Computed values

Crystal & Symmetry & Case & Theory & Remark & Result \\
\hline
V_OH defect (one H inside an O vacancy) in a-In-Hf-Zn-O with In:Hf:Zn = 3:1:2 & - & defect charge 0, H bridging In and Hf at 1.92 and 2.21 Å respectively, H to nearest O 2.59 Å & r2SCAN meta-GGA & a learned potential made the glass & QTAIM charge of H -0.54 e \\
Rh & Fm-3m & cleavage through a sheet of interstitial H in the (111) plane, 5.33 H per nm² or 1 per 3 primitive cells of the plane, neutral cell, cut between atomic planes 2.19 Å apart, with H in the crystal before cleaving & r2SCAN meta-GGA & r2SCAN probably overstates the clean faces' magnetism & QTAIM atomic charge q(H) -0.08 e; d$_{min}$(H-Rh) 1.94 Å; out-of-plane expansion at the sheet 0.07 Å \\